1. excess oxygen atom in a-Ru50Ti50, mean over cells, no tunneling: r2SCAN + harmonic transition-state theory (remark: not checked against measurements; for H in metallic glasses such barriers are mostly above the measured ones; a learned potential made the glass; may be off by several orders of magnitude) lg(D/(m²·s⁻¹)) at 25 °C -38.4, lg(D/(m²·s⁻¹)) at 100 °C -32.0, lg(D/(m²·s⁻¹)) at 400 °C -20.7
2. excess oxygen atom in a-Mo36Si18N46, mean over cells, no tunneling: PBEsol + harmonic transition-state theory on rescaled r2SCAN geometries and vibrations (remark: not checked against measurements; the glass itself settled at a saddle, which makes this unsure; a most stable site has a host atom moved to another place, and a lower one may have been missed; for H in metallic glasses such barriers are mostly above the measured ones; a learned potential made the glass; may be off by several orders of magnitude) lg(D/(m²·s⁻¹)) at 25 °C -57.2, lg(D/(m²·s⁻¹)) at 100 °C -47.1, lg(D/(m²·s⁻¹)) at 400 °C -29.1
3. niobium disilicide in P6222, C hopping between interstitial positions, in the slowest direction, along [001]: r2SCAN+rVV10 + harmonic transition-state theory on rescaled r2SCAN geometries and vibrations (remark: not checked against measurements) base-10 logarithm of the diffusivity D (m²/s) at 100 °C -22.7, base-10 logarithm of the diffusivity D (m²/s) at 400 °C -15.5, base-10 logarithm of the diffusivity D (m²/s) at 800 °C -12.1, apparent activation energy of the diffusion coefficient at 400 °C 1.21 eV, base-10 logarithm of the Arrhenius prefactor for diffusion in m²/s at 400 °C -6.5
4. an extra Cl atom in amorphous TiN, mean over cells, no tunneling: r2SCAN + harmonic transition-state theory (remark: not checked against measurements; the glass itself settled at a site, which makes this unsure; a most stable site has a host atom moved to another place, and a lower one may have been missed; one hop may have a higher saddle; an unconverged hop may be higher; mostly host atoms move at a saddle, so the prefactor is poor; a site's energy may be too low, if the glass itself settled; the chain of hops may not join up in DFT; for H in metallic glasses such barriers are mostly above the measured ones; a learned potential made the glass; may be off by several orders of magnitude) lg(D/(m²·s⁻¹)) at 25 °C -76.5, lg(D/(m²·s⁻¹)) at 100 °C -62.5, lg(D/(m²·s⁻¹)) at 400 °C -37.8
5. titanium disilicide in Cmcm, C hopping between interstitial positions, in the fastest direction, along [001]: r2SCAN + harmonic transition-state theory (remark: not checked against measurements; most of the impurity would be trapped at vacancies, so a measured diffusivity would be lower) base-10 logarithm of the diffusivity D (m²/s) at 100 °C -28.5, base-10 logarithm of the diffusivity D (m²/s) at 400 °C -18.3, base-10 logarithm of the diffusivity D (m²/s) at 800 °C -13.7, apparent activation energy of the diffusion coefficient at 400 °C 1.68 eV, base-10 logarithm of the Arrhenius prefactor for diffusion in m²/s at 400 °C -5.7
6. nickel monoaluminide in Pm-3m, I hopping between interstitial positions, at rest I takes a site of Al and pushes that atom out: RPBE + harmonic transition-state theory on rescaled r2SCAN geometries and vibrations (remark: not checked against measurements; the lowest interstitial has a host atom off its site, which may take a high barrier to reach; the small cell strains the interstitial, raising its energy; the small cell strains the saddle, raising its energy; one saddle of the network is mostly a move of host atoms, with an assumed prefactor; most of the impurity would be trapped at vacancies, so a measured diffusivity would be lower; reaching this path from the most stable site may cost more) base-10 logarithm of the diffusivity D (m²/s) at 100 °C -15.5, base-10 logarithm of the diffusivity D (m²/s) at 400 °C -12.2, base-10 logarithm of the diffusivity D (m²/s) at 800 °C -10.7, apparent activation energy of the diffusion coefficient at 400 °C 0.53 eV, base-10 logarithm of the Arrhenius prefactor for diffusion in m²/s at 400 °C -8.2
7. excess helium atom in a-WN, mean over cells, no tunneling: PBEsol + harmonic transition-state theory on rescaled r2SCAN geometries and vibrations (remark: not checked against measurements; for H in metallic glasses such barriers are mostly above the measured ones; a learned potential made the glass; may be off by several orders of magnitude) lg(D/(m²·s⁻¹)) at 25 °C -57.4, lg(D/(m²·s⁻¹)) at 100 °C -47.1, lg(D/(m²·s⁻¹)) at 400 °C -29.0
8. excess nitrogen atom in a-W2C, mean over cells, no tunneling: PBEsol + harmonic transition-state theory on rescaled r2SCAN geometries and vibrations (remark: not checked against measurements; a most stable site has a host atom moved to another place, and a lower one may have been missed; the chain of hops may not join up in DFT; for H in metallic glasses such barriers are mostly above the measured ones; a learned potential made the glass; may be off by several orders of magnitude) lg(D/(m²·s⁻¹)) at 25 °C -48.9, lg(D/(m²·s⁻¹)) at 100 °C -40.4, lg(D/(m²·s⁻¹)) at 400 °C -25.2
9. excess sulfur atom in a-TaN, mean over cells, no tunneling: PBEsol + harmonic transition-state theory on rescaled r2SCAN geometries and vibrations (remark: not checked against measurements; the glass itself settled at a site, which makes this unsure; the glass itself settled at a saddle, which makes this unsure; a most stable site has a host atom moved to another place, and a lower one may have been missed; one hop may have a higher saddle; leaves out a cell with no converged saddle; for H in metallic glasses such barriers are mostly above the measured ones; a learned potential made the glass; may be off by several orders of magnitude) lg(D/(m²·s⁻¹)) at 25 °C -82.7, lg(D/(m²·s⁻¹)) at 100 °C -67.5, lg(D/(m²·s⁻¹)) at 400 °C -40.5
10. purple gold in Fm-3m, B hopping between interstitial positions, at rest B takes a site of Au and pushes that atom out: r2SCAN + harmonic transition-state theory (remark: not checked against measurements; the lowest interstitial has a host atom off its site, which may take a high barrier to reach; the barrier differs much at the rougher settings that chose the path; most of the impurity would be trapped at vacancies, so a measured diffusivity would be lower) base-10 logarithm of the diffusivity D (m²/s) at 100 °C -13.9, base-10 logarithm of the diffusivity D (m²/s) at 400 °C -10.4, base-10 logarithm of the diffusivity D (m²/s) at 800 °C -8.9, apparent activation energy of the diffusion coefficient at 400 °C 0.56 eV, base-10 logarithm of the Arrhenius prefactor for diffusion in m²/s at 400 °C -6.2
11. Ta4N5 in I4/m, O hopping between interstitial positions, in the slowest direction, within the (001) plane: r2SCAN + harmonic transition-state theory (remark: not checked against measurements; most of the impurity would be trapped at vacancies, so a measured diffusivity would be lower) base-10 logarithm of the diffusivity D (m²/s) at 100 °C -39.7, base-10 logarithm of the diffusivity D (m²/s) at 400 °C -24.8, base-10 logarithm of the diffusivity D (m²/s) at 800 °C -17.9, apparent activation energy of the diffusion coefficient at 400 °C 2.47 eV, base-10 logarithm of the Arrhenius prefactor for diffusion in m²/s at 400 °C -6.3
12. zirconium disilicide in Cmcm, B hopping between interstitial positions, at rest B takes a site of Si and pushes that atom out, in the slowest direction, along [010]: r2SCAN+rVV10 + harmonic transition-state theory on rescaled r2SCAN geometries and vibrations (remark: not checked against measurements; one saddle of the network is mostly a move of host atoms, with an assumed prefactor; an unconverged hop may be higher; most of the impurity would be trapped at vacancies, so a measured diffusivity would be lower) base-10 logarithm of the diffusivity D (m²/s) at 100 °C -23.2, base-10 logarithm of the diffusivity D (m²/s) at 400 °C -15.6, base-10 logarithm of the diffusivity D (m²/s) at 800 °C -12.1, apparent activation energy of the diffusion coefficient at 400 °C 1.26 eV, base-10 logarithm of the Arrhenius prefactor for diffusion in m²/s at 400 °C -6.2